Calculated properties

When P on O's site in bixbyite In2O3 (Ia-3) (charge +2, spin 1/2, about C1 symmetry) is calculated with PBEsol on HSE06 geometries (remark: this charge is never the stable one), the net spin on all the In atoms is 0.09 electrons, the net spin on all the O atoms is 0.38 electrons and the net spin on all the P atoms is 0.53 electrons.

We ran HSE06 on r²SCAN+rVV10 geometries on Sr/Hf co-doped CaTiO3 perovskite (4 Sr replacing Ca and 4 Hf replacing Ti per 8 f.u.) (disorder modeled by one quasirandom supercell at zero stress) (remark: not checked against measurements; the perovskite cell's tilts and polarity may come from its cation order) and found that its energy relative to 0.5 perovskite CaTiO3 + 0.5 perovskite SrHfO3 is 115.4 meV per formula unit.

We ran binary-encounter-Bethe (BEB) theory on G0W0 levels//ωB97X-D3(BJ) on gaseous SnCl2(py) (name: dichloro(pyridine)tin) (remark: not checked against measurements) and found that its total electron-impact ionization cross section at 70 eV is 24.6 Å², its total electron-impact ionization cross section at 100 eV is 23.5 Å², its total electron-impact ionization cross section at 200 eV is 18.1 Å², its total electron-impact ionization cross section at 500 eV is 10.4 Å² and its total electron-impact ionization cross section at 1000 eV is 6.22 Å².

When a vanadium-for-gallium substitution in β-Ga2O3 (C2/m, No. 12) (charge +1, spin 1/2, on the Ga site with 6 O at a mean 2.00 Å, about Cs symmetry, nucleus: Ga with 6 O at 1.93 to 2.08 Å, 3.07 Å from the atom with the most spin, mean of 2 alike) is calculated with DD-PBE0 on HSE06 geometries, the quadrupole coupling eQVzz/h of ⁶⁹Ga is 15.4 MHz and the net spin on the atom (in its Voronoi cell) is 0.006 electrons.